With PBE0-D3(BJ), we obtain for gaseous GaMe2(SiH3) a dipole moment of 1.16 D, a HOMO level of -7.07 eV, a calculated HOMO–LUMO gap of 5.65 eV, a ZPE correction to the electronic energy of 249.6 kJ mol⁻¹, a standard molar entropy S°_m(298 K) of 396 J/(mol K) and a harmonic vibrational frequency of the most intense IR band of 2192 cm^-1.

With PBE0-D3(BJ), we obtain for gaseous LaCp2I a dipole moment of 4.28 D, a HOMO level of -6.57 eV, a calculated HOMO–LUMO gap of 4.74 eV, a ZPE correction to the electronic energy of 439.6 kJ mol⁻¹, a standard molar entropy S°_m(298 K) of 490 J/(mol K) and a harmonic vibrational frequency of the most intense IR band of 795 cm^-1.

With ωB97X-D3(BJ), we obtain for gaseous ReCl5 a dipole moment of 0.01 D.

With PBE0-D3(BJ), we obtain for gaseous TaF5(py) (py: pyridine) a dipole moment of 7.25 D, a HOMO level of -8.81 eV, a calculated HOMO–LUMO gap of 6.39 eV, a ZPE correction to the electronic energy of 269.8 kJ mol⁻¹, a standard molar entropy S°_m(298 K) of 467 J/(mol K) and a harmonic vibrational frequency of the most intense IR band of 635 cm^-1.

With scalar-relativistic r2SCAN, we obtain for the H + Os system (two neutral atoms in free space) (lowest electronic state found, positive if the Os end is positive) a dipole moment μ at an interatomic distance of 0.7 Å of 0.61 D, a dipole moment μ at an interatomic distance of 0.8 Å of 0.49 D, a dipole moment μ at an interatomic distance of 0.9 Å of 0.69 D, a dipole moment μ at an interatomic distance of 1 Å of 0.87 D, a dipole moment μ at an interatomic distance of 1.1 Å of 1.02 D and a dipole moment μ at an interatomic distance of 1.2 Å of 1.00 D.

Calculations on gaseous Cu(OAc) with PBE0-D3(BJ) yield a dipole moment of 2.08 D, a HOMO level of -6.29 eV, a calculated HOMO–LUMO gap of 3.88 eV, a ZPE correction to the electronic energy of 132.9 kJ mol⁻¹, a standard molar entropy S°_m(298 K) of 332 J/(mol K) and a harmonic vibrational frequency of the most intense IR band of 1580 cm^-1.

Calculations on gaseous Ta(nBu)Cl4 with PBE0-D3(BJ) yield a dipole moment of 1.98 D, a HOMO level of -8.26 eV, a calculated HOMO–LUMO gap of 5.13 eV, a ZPE correction to the electronic energy of 333.8 kJ mol⁻¹, a standard molar entropy S°_m(298 K) of 501 J/(mol K) and a harmonic vibrational frequency of the most intense IR band of 364 cm^-1.

Calculations on gaseous [ScH3]2 with PBE0-D3(BJ) yield a dipole moment of 0.00 D, a HOMO level of -7.28 eV, a calculated HOMO–LUMO gap of 5.11 eV, a ZPE correction to the electronic energy of 99.1 kJ mol⁻¹, a standard molar entropy S°_m(298 K) of 275 J/(mol K) and a harmonic vibrational frequency of the most intense IR band of 1525 cm^-1.

Calculations on gaseous W(PF3)5 with PBE0-D3(BJ) yield a dipole moment of 2.03 D, a HOMO level of -7.56 eV, a calculated HOMO–LUMO gap of 3.88 eV, a ZPE correction to the electronic energy of 142.0 kJ mol⁻¹, a standard molar entropy S°_m(298 K) of 729 J/(mol K) and a harmonic vibrational frequency of the most intense IR band of 919 cm^-1.

With PBE0-D3(BJ), we obtain for gaseous Sn(SiH3)Cl3 a dipole moment of 3.95 D, a HOMO level of -8.69 eV, a calculated HOMO–LUMO gap of 6.48 eV, a ZPE correction to the electronic energy of 74.1 kJ mol⁻¹, a standard molar entropy S°_m(298 K) of 403 J/(mol K) and a harmonic vibrational frequency of the most intense IR band of 826 cm^-1.

Calculations on gaseous SiCl2(py) (name: dichloro(pyridine)silicon) with ωB97M-V without VV10//ωB97X-D3(BJ) yield a dipole moment of 8.03 D.

With rev-vdW-DF2, we obtain for gaseous Nb(acac)(OEt)4 (from the crystal with space group P21/c, 4 formula units per primitive cell, hypothetical packing copied from the Ta analogue) a dipole moment of 3.97 D and a mean r(Nb–O) of 1.998 angstrom.

Calculations on an isolated pair of neutral Se and Ta atoms (lowest electronic state found, positive if the Ta end is positive) with scalar-relativistic r2SCAN yield a dipole moment μ at an interatomic distance of 0.35 Å of 0.74 D, a dipole moment μ at an interatomic distance of 0.4 Å of 2.75 D, a dipole moment μ at an interatomic distance of 0.45 Å of -2.16 D, a dipole moment μ at an interatomic distance of 0.5 Å of -2.25 D, a dipole moment μ at an interatomic distance of 0.6 Å of -0.77 D and a dipole moment μ at an interatomic distance of 0.7 Å of -1.19 D.

Calculations on gaseous GeCl3(NHMe) (name: trichloro(methylamino)germane) with ωB97M-V without VV10//ωB97X-D3(BJ) yield a dipole moment of 2.52 D.

Calculations on gaseous TiH3 with PBE0-D3(BJ) yield a dipole moment of 1.04 D, a HOMO level of -6.74 eV, a calculated HOMO–LUMO gap of 4.25 eV, a ZPE correction to the electronic energy of 39.0 kJ mol⁻¹, a standard molar entropy S°_m(298 K) of 233 J/(mol K) and a harmonic vibrational frequency of the most intense IR band of 1670 cm^-1.

Calculations on gaseous RuH3 (name: ruthenium trihydride) with ωB97M-V without VV10//ωB97X-D3(BJ) yield a dipole moment of 2.55 D.